Calculated properties

formula, case, method, remark, adsorption energy ΔE_ads of the unreacted species (more negative = more strongly bound) [eV], ΔE (separated reactants → product) [eV]
low-cristobalite SiO₂(101) with 4.9 Si-H per square nanometre, "etch step (*O)3SiH + H2O(g) → (*O)2SiH(OH) + *OH (H2O breaking the Si-O back bond), in-plane cell area of 1.63 nm²", HSE06-D3(BJ)//r2SCAN+rVV10 with a CCSD(T) cluster correction, not checked against measurements, -0.22, 0.57